Calculated properties

Task: estimate the RPBE on r²SCAN geometries result for Re_W substitutional defect in amorphous W4N (unweighted average over sites) (remark: not checked against measurements; a learned potential made the glass; some hops differ from the host atom's; sites were chosen for an easy hop of the host's atom).
Answer: dopant–vacancy pair binding energy, adjacent W vacancy, positive if attractive -0.04 eV and vacancy-assisted diffusion activation energy measured from the W self-diffusion value (difference of migration barriers, less the binding to the vacancy) 0.29 eV

Task: estimate the PBEsol on r²SCAN geometries result for Pt_W substitutional defect in amorphous Ni55W45 (unweighted average over sites) (remark: not checked against measurements; a learned potential made the glass; only 1 site gave a value; sites were chosen for an easy hop of the host's atom).
Answer: dopant–vacancy pair binding energy, adjacent W vacancy, positive if attractive 0.12 eV and hopping barrier to a neighbouring vacant W site 0.54 eV

Task: estimate the r²SCAN result for Ir_W substitutional defect in amorphous W39Si23N38 (unweighted average over sites) (remark: not checked against measurements; a learned potential made the glass; only 2 sites gave a value; sites were chosen for an easy hop of the host's atom).
Answer: dopant–vacancy pair binding energy, adjacent W vacancy, positive if attractive -0.16 eV and vacancy-assisted diffusion activation energy measured from the W self-diffusion value (difference of migration barriers, less the binding to the vacancy) 0.14 eV

Q: What does r²SCAN give for Pd_W substitutional defect in amorphous W2C (unweighted average over sites) (remark: not checked against measurements; a learned potential made the glass; only 1 site gave a value; sites were chosen for an easy hop of the host's atom)?
A: The dopant–vacancy pair binding energy, adjacent W vacancy, positive if attractive is -0.77 eV, the hopping barrier to a neighbouring vacant W site is 0.83 eV and the vacancy-assisted diffusion activation energy measured from the W self-diffusion value (difference of migration barriers, less the binding to the vacancy) is 0.58 eV.

Q: What does r²SCAN give for Re_W substitutional defect in amorphous Ta40W35Si25 (unweighted average over sites) (remark: not checked against measurements; a learned potential made the glass; only 2 sites gave a value; sites were chosen for an easy hop of the host's atom)?
A: The dopant–vacancy pair binding energy, adjacent W vacancy, positive if attractive is 0.06 eV, the hopping barrier to a neighbouring vacant W site is 1.55 eV and the vacancy-assisted diffusion activation energy measured from the W self-diffusion value (difference of migration barriers, less the binding to the vacancy) is -0.06 eV.

Q: What does RPBE on r²SCAN geometries give for Re_W substitutional defect in amorphous WSi2 (unweighted average over sites) (remark: not checked against measurements; a learned potential made the glass; sites were chosen for an easy hop of the host's atom)?
A: The dopant–vacancy pair binding energy, adjacent W vacancy, positive if attractive is 0.17 eV, the hopping barrier to a neighbouring vacant W site is 2.28 eV and the vacancy-assisted diffusion activation energy measured from the W self-diffusion value (difference of migration barriers, less the binding to the vacancy) is -0.13 eV.

Q: What does r²SCAN give for La_W substitutional defect in amorphous WN (unweighted average over sites) (remark: not checked against measurements; a learned potential made the glass; only 1 site gave a value; sites were chosen for an easy hop of the host's atom)?
A: The dopant–vacancy pair binding energy, adjacent W vacancy, positive if attractive is 0.12 eV.